Computed values

- Mg7Ag in I4/mmm, #139: DFT (r2SCAN) imaginary part of the interband dielectric function at 0.5 eV 50, imaginary part of the interband dielectric function at 0.75 eV 72, imaginary part of the interband dielectric function at 1 eV 62, imaginary part of the interband dielectric function at 1.25 eV 31, imaginary part of the interband dielectric function at 1.5 eV 19, imaginary part of the interband dielectric function at 2 eV 8.0
- CrMnRu in Imma, #74: DFT (r2SCAN) imaginary part of the interband dielectric function at 0.5 eV 100, imaginary part of the interband dielectric function at 0.75 eV 73, imaginary part of the interband dielectric function at 1 eV 63, imaginary part of the interband dielectric function at 1.25 eV 55, imaginary part of the interband dielectric function at 1.5 eV 48, imaginary part of the interband dielectric function at 2 eV 41
- ScNi2RhB in P4/mmm, #123: DFT (r2SCAN) imaginary part of the interband dielectric function at 3 eV 15, imaginary part of the interband dielectric function at 5 eV 8.2
- Bi2ScO6 in P321, #150: DFT (r2SCAN) imaginary part of the interband dielectric function at 0.5 eV 6.7, imaginary part of the interband dielectric function at 0.75 eV 0.68, imaginary part of the interband dielectric function at 1 eV 0.16, imaginary part of the interband dielectric function at 1.25 eV 0.48, imaginary part of the interband dielectric function at 1.5 eV 1.1, imaginary part of the interband dielectric function at 2 eV 3.1
- Ta12Sn3Sb in Pmmm, #47: DFT (r2SCAN) imaginary part of the interband dielectric function at 0.5 eV 58, imaginary part of the interband dielectric function at 0.75 eV 41, imaginary part of the interband dielectric function at 1 eV 27, imaginary part of the interband dielectric function at 1.25 eV 25, imaginary part of the interband dielectric function at 1.5 eV 29, imaginary part of the interband dielectric function at 2 eV 26
- NbV2Fe3 in P4/mmm, #123: DFT (r2SCAN) imaginary part of the interband dielectric function at 3 eV 23, imaginary part of the interband dielectric function at 5 eV 9.7
- Cr3Fe3GeAs2 in P-62m, #189: DFT (r2SCAN) imaginary part of the interband dielectric function at 0.5 eV 35, imaginary part of the interband dielectric function at 0.75 eV 27, imaginary part of the interband dielectric function at 1 eV 20, imaginary part of the interband dielectric function at 1.25 eV 15, imaginary part of the interband dielectric function at 1.5 eV 16, imaginary part of the interband dielectric function at 2 eV 16
- Y4Mg3Pt2 in P2/m: DFT (r2SCAN) imaginary part of the interband dielectric function at 3 eV 9.2, imaginary part of the interband dielectric function at 5 eV 6.1